First-principles data

Q: What does SCAN give for ScInLa2Se6 (Pm) (remark: doubtful: it includes the strain energy of another functional's geometry)?
A: The mixing enthalpy with respect to P21/m ScLaSe$_{3}$ and P21/m InLaSe$_{3}$ is 24.95 meV atom⁻¹.